{"formula": "perovskite SrZrO3 containing 1 Sr vacancy and 2 interstitial H per 8 formula units", "case": "min-energy config. found, stress = 0, SG Pm, axes a_pc ≤ b_pc ≤ c_pc", "xc": "PBEsol on r2SCAN+rVV10 geometries", "remark": "this method missed its lab check", "ε_∞ along a": 4.58, "high-frequency dielectric constant along b": 4.59, "high-frequency relative permittivity parallel to the c axis": 4.38}
{"formula": "perovskite (BaTiO3)_8 containing 1 Ba-site Ca and 1 Ti-site Zr", "case": "one special quasirandom structure relaxed to zero stress, space group R3m, pseudocubic a ≤ b ≤ c", "xc": "PBEsol", "remark": "the same calculation in PBEsol on the r2SCAN+rVV10 structure missed its lab check", "ε_∞ along a": 5.71, "high-frequency dielectric constant along b": 5.71, "high-frequency relative permittivity parallel to the c axis": 5.71}
{"formula": "Ruddlesden-Popper Sr4Ti3O10 with 1 K for Sr and 1 Ta for Ti in 2 formula units", "case": "lowest arrangement found, stress-free, space group C2, the ideal Ruddlesden-Popper cell's axes a ≤ b", "xc": "PBEsol", "remark": "the same calculation in PBEsol on the r2SCAN+rVV10 structure missed its lab check", "ε_∞ along a": 5.45, "high-frequency dielectric constant along b": 5.44, "high-frequency relative permittivity parallel to the c axis": 5.02}
{"formula": "NaCl-type MgO with 12 Be substituted for Mg per 16 formula units", "case": "most favorable arrangement found, cell and ions relaxed, space group C2/m, referred to pseudo-cubic axes a ≤ b ≤ c", "xc": "PBEsol on r2SCAN+rVV10 geometries", "remark": "this method missed its lab check; the rock-salt cell is probably only metastable; the structure is a saddle, not a minimum", "ε_∞ along a": 3.47, "high-frequency dielectric constant along b": 3.47, "high-frequency relative permittivity parallel to the c axis": 3.49}
{"formula": "rutile TiO2 with 1 Ga for Ti and 1 V for Ti in 16 formula units", "case": "lowest arrangement found, stress-free, space group Cm, the ideal rutile cell's axes a ≤ b", "xc": "PBEsol on r2SCAN+rVV10 geometries", "remark": "this method missed its lab check", "ε_∞ along a": 7.11, "high-frequency dielectric constant along b": 7.11, "high-frequency relative permittivity parallel to the c axis": 8.36}
{"formula": "BaZrO3 perovskite containing 1 zirconium vacancy and 2 oxygen vacancies per 8 formula units", "case": "min-energy config. found, stress = 0, SG Pm, axes a_pc ≤ b_pc ≤ c_pc", "xc": "PBEsol on r2SCAN+rVV10 geometries", "remark": "this method missed its lab check", "ε_∞ along a": 4.63, "high-frequency dielectric constant along b": 4.63, "high-frequency relative permittivity parallel to the c axis": 4.61}
{"formula": "Sr5Ti4O13 member of the Ruddlesden-Popper homologous series", "case": "(001) film clamped to the lattice of LaNiO3, space group Ccce, the ideal Ruddlesden-Popper cell's axes a ≤ b", "xc": "PBEsol on r2SCAN+rVV10 geometries", "remark": "this method missed its lab check", "ε_∞ along a": 5.93, "high-frequency dielectric constant along b": 5.93, "high-frequency relative permittivity parallel to the c axis": 5.59}
{"formula": "perovskite-phase SrHfO3 with 2 gadolinium substituted for strontium and 1 strontium vacancy for every 8 formula units", "case": "min-energy config. found, stress = 0, SG Pm, axes a_pc ≤ b_pc ≤ c_pc", "xc": "LDA", "remark": "the same calculation in PBEsol on the r2SCAN+rVV10 structure missed its lab check", "ε_∞ along a": 4.43, "high-frequency dielectric constant along b": 4.45, "high-frequency relative permittivity parallel to the c axis": 4.54}
{"formula": "(In + F)-doped rutile TiO2 (16-f.u. cell, 1 Ti replaced with In, 1 O replaced with F)", "case": "most stable configuration found, cell and ions fully relaxed, Cm symmetry, ideal rutile axes (a ≤ b)", "xc": "PBEsol", "remark": "the same calculation in PBEsol on the r2SCAN+rVV10 structure missed its lab check", "ε_∞ along a": 6.80, "high-frequency dielectric constant along b": 6.80, "high-frequency relative permittivity parallel to the c axis": 8.14}
{"formula": "rutile TiO2 with 2 Ti replaced by Zn and 4 by Sb in a supercell of 12 formula units", "case": "lowest arrangement found, stress-free, space group Cmmm, the ideal rutile cell's axes a ≤ b", "xc": "PBEsol on r2SCAN+rVV10 geometries", "remark": "this method missed its lab check", "ε_∞ along a": 5.54, "high-frequency dielectric constant along b": 5.54, "high-frequency relative permittivity parallel to the c axis": 6.29}
{"formula": "perovskite (CaTiO3)_8 containing 1 Ca-site Sr and 1 Ti-site Hf", "case": "one special quasirandom structure, stress-free, space group P1, pseudo-cubic axes ordered a ≤ b ≤ c", "xc": "PBEsol on r2SCAN+rVV10 geometries", "remark": "this method missed its lab check", "ε_∞ along a": 5.95, "high-frequency dielectric constant along b": 5.85, "high-frequency relative permittivity parallel to the c axis": 5.87}